Simulation summary

compound & case & theory & remark & ¹⁷O NMR quadrupolar coupling parameter C_Q [MHz] \\
\hline
amorphous InGaZnO₄ with a low mass density of 5.53 g cm⁻³ & O atom (bonded to 1 In, 1 Ga and 2 Zn; 2.82 Å from the defect) at interstitial H (charge -1; as a hydroxyl; nearest metals Ga at 2.4 Å, Ga at 2.5 Å, Zn at 2.5 Å, Zn at 2.7 Å and In at 2.9 Å) & LAK on r2SCAN geometries & such values missed their lab check; a learned potential made the glass; metals trap two of the electrons, and in HSE06 such forms are almost never as stable as charge +1; includes a lasting rearrangement of the glass & 1.40 \\